| formula | symmetry | method | result |
|---|---|---|---|
| NiLa2I | P63/mmc | r2SCAN+rVV10 | calculated bandgap energy 0.00 eV |
| Cs2K2Pt2B | I4/mmm | r2SCAN+rVV10 | formation energy -0.15 eV per atom |